{"formula": "titanium nitride (TiN)", "sg": "Fm3̄m", "case": "(100) cleavage with Al replacing Ti atoms at the fracture plane, 1 Al per 4 primitive 2D cells (2.79 nm⁻²), neutral cell, cleavage plane between layers 2.12 Å apart, both faces expose Ti and N", "xc": "DFT (r2SCAN)", "traction (at a rigid opening of 2.2 Å) [GPa]": 2.44}
{"formula": "ruthenium (Ru)", "sg": "P6₃/mmc", "case": "(0001) cleavage with Al replacing Ru atoms at the fracture plane, Γ_Al = 5.26 nm⁻² (1 per 3 primitive 2D cells), cell charge q = 0, cleaved between atomic planes spaced by 2.13 Å", "xc": "DFT (r2SCAN)", "traction (at a rigid opening of 2.2 Å) [GPa]": 6.16}